Calculated properties

With r2SCAN, we obtain for BaBi2Mg2 [Pnma] a magnetic moment per atom of 0.00 μ_B/atom. Calculations on the (101) surface of CuLaOSb [P4/nmm] with r2SCAN+rVV10 yield a surface energy σ of 0.88 J/m2. Calculations on orthorhombic LiO2 with r2SCAN, with HSE06's ε∞ yield a highest zone-centre phonon wavenumber with the longitudinal-optical (LO) correction of 1232 1/cm and a reciprocal effective permittivity for polarons (1/ε∞ − 1/ε0) of 0.216. With HSE06, we obtain for Cu2NiO4Zn [P4_122] a wavenumber of the most intense infrared band (HSE06) of 432 1/cm, an IR intensity of the strongest mode (HSE06) of 3021 km/mol per formula unit, a ΣI_IR/V (all modes, HSE06) of 57.30 km/mol per Å³, a fraction of the total IR intensity in the strongest line (HSE06) of 68 % and a highest Γ-point phonon frequency without LO–TO splitting (HSE06) of 600 1/cm. With HSE06, we obtain for In2O7Ti2 [Fd-3m] a calculated smallest direct gap of 2.28 eV, a calculated E_g (with SOC) of 2.06 eV, a density of 5.96 g/cm3 and an energy relative to competing phases of 126 meV/atom. With r2SCANh, we obtain for LiSr2Al(CN2)4 [I-42m] a calculated smallest direct gap of 4.85 eV and a density of 2.88 g/cm3. Calculations on Al2Ti2GeO9 [C2/c] with DD-RSH-CAM with spin-orbit coupling yield a calculated smallest vertical gap relative to the band gap E_g, both from DD-RSH-CAM of 0.01 eV. With PBEsol, from the optical spectrum, we obtain for N26Sc20Zr7 [R3m] (wavelength: 555, thickness: 200) an intraband plasma frequency of 3.90 eV. Calculations on Mg2NbB6 [P6/mmm] with r2SCAN yield a r2SCAN logarithmically averaged phonon energy ħω_log of 49.4 meV, a clean-limit London penetration depth (r2SCAN) of 45 nm, a r2SCAN superconducting coherence length in the clean limit of 296 nm, a superconducting gap variation over the Fermi surface (r2SCAN) of 459 % and a twice the first moment of the Eliashberg function α²F(ω) in r2SCAN of 1702 meV². Calculations on the (11-21) surface of Mo2V [P-3m1] with r2SCAN yield a surface energy σ of 3.38 J/m2. Calculations on Mo3Te3Tl [P6_3/m] with r2SCAN+rVV10 yield a bulk elastic modulus of 43 GPa. Calculations on NNaSn [P6_3mc] with r2SCAN+rVV10 yield a maximum thickness-mode coupling k_t² for longitudinal bulk acoustic waves of 4.1 %, a maximum longitudinal piezoelectric coefficient d_33 of 39.7 pC/N, a maximum longitudinal piezoelectric constant e_33 of 0.57 C m⁻², a maximum e31,f of 1.23 C m⁻², a g_33,max of 285.9 mV m/N and a (e31,f²/ε)_max of 10.2 GPa.